formula, symmetry, method, remark, result
Cu6Sn, R-3m, DFT-r2SCAN, -, formation energy 0.06 eV per atom
Ag2BiSbSe4, No. 67, OFR2, doubtful: it includes the strain energy of another functional's geometry, formation energy -0.21 eV per atom
AlNb2Mo, No. 225, DFT-HSE06, doubtful: it includes the strain energy of another functional's geometry, formation energy -0.16 eV per atom
Pd6SiC2, No. 174, DFT-HSE06, -, calculated band gap 0.00 eV